Computed values

orthorhombic Sc3RuIr2P3 in #38 (-1% biaxial strain in the (010) plane) was studied in PBEsol, where its volume equals 15 Å³ per atom. Within PBEsol, AlBNP in P3m1 (-2% biaxial strain in the (0001) plane) (remark: without LO-TO splitting) is found to have a highest zone-center phonon frequency of 873 cm⁻¹. Within r²SCAN, tetragonal Ba2ZrPbO6 in #87 is found to have a mean electron effective mass of 0.37 electron masses. Within GFN1-xTB (tight binding), trigonal ordered CuBr0.5I0.5 in #156 is found to have a volume of 27 Å³ per atom. Within r²SCAN, ZnCd2Hg3S3Te3 in Cm (+1% biaxial strain in the (001) plane, other dimensions held) is found to have an energy relative to the unstrained cell of 1.981 meV/atom and a mean in-plane stress, positive in tension of 1.058 GPa. Within PBEsol, monoclinic Sc2InN3 in #12 (+1.5% uniaxial strain along [001]) is found to have a longest distance from In to its first shell of neighbours of 2.350 Å and a mean transverse strain of -0.327 %. Within PBE, trigonal ordered InP0.5As0.5 in #156 is found to have a lattice constant a of 4.286 Å, a lattice constant c of 7.045 Å, a density of 4.972 g/cm³, a mean distance to the nearest neighbour of 2.610 Å and a shortest distance from In to another atom of 2.591 Å. Within revPBE, LaTaO4 in Cmc21 is found to have a theoretical band gap of 3.5 eV. cubic BaTiO3 in Pm-3m (+1.5% uniaxial strain along [001]) was studied in PBEsol (remark: doubtful), where its hole mass (harmonic mean over directions) equals 1.121 m_e. ω-Ti (at 2 GPa) was studied in PBEsol, where its mean Fermi velocity equals 2.382 10⁵ m/s. Within LDA, tetragonal ordered TlI0.5Br0.5 in #123 is found to have an elastic constant C13 of 6.78 GPa, an elastic constant C33 of 71.14 GPa and an elastic constant C44 of 2.65 GPa. monoclinic LiNbO3 in #12 was studied in LDA, where its energy relative to the R-3c structure equals 44.51 meV/atom. Within PBEsol, tetragonal BaPbZr2O6 in #123 is found to have a volume of 14 Å³ per atom. Within PBE+D3(BJ), rhombohedral ordered AlSe0.5S0.5 in #160 is found to have a density of 2.992 g/cm³, a mean distance to the nearest neighbour of 2.382 Å, a lattice constant a of 3.637 Å, a lattice constant c of 47.97 Å and a mean distance from the Al site to its 4 nearest neighbours of 2.428 Å. Within PBE, Ti3PtSi4 in Pm (-0.75% biaxial strain in the (010) plane) is found to have a volume of 15 Å³ per atom. Within r²SCAN, tetragonal Ba2TiSnO6 in #123 (+4.5% uniaxial strain along [110]) is found to have a volume of 14 Å³ per atom. cubic PbZr3O4F6 in #225 (at 8 GPa) was studied in HSE06@PBE, where its theoretical band gap equals 4.1 eV. Within PW91, orthorhombic Ba2OBr2 in #72 (on the lattice of Ba2OI2) is found to have a theoretical smallest direct gap of 3.380 eV. monoclinic ordered Ba0.5Sr0.5TiO3 in #6 was studied in PBEsol (remark: doubtful), where its hole mass (harmonic mean over directions) equals 1.143 m_e. orthorhombic FeCoF4 in #65 (-0.8% uniaxial strain along [010]) was studied in SevenNet-0 (machine-learned potential) (remark: without LO-TO splitting), where its highest zone-center phonon frequency equals 456 cm⁻¹. A two-dimensional structure of GaTe was studied in HSE06@PBE, where its ionization potential equals 5.7 eV. Within PBE, Y2CrN2O2 in P-6m2 (at 2.5 GPa) is found to have a volume of 13 Å³ per atom. Within rSCAN, a two-dimensional structure of TlGaSeTe (remark: doubtful) is found to have a work function of 4.7 eV. CaPd5 in P6/mmm was studied in CHGNet 0.3.0 (machine-learned potential), where its elastic constant C44 equals 26.63 GPa, its Poisson's ratio (Hill average) equals 0.371, its longitudinal speed of sound in a polycrystal equals 4.110 km/s, its transverse speed of sound in a polycrystal equals 1.862 km/s and its elastic Debye temperature equals 235.7 K.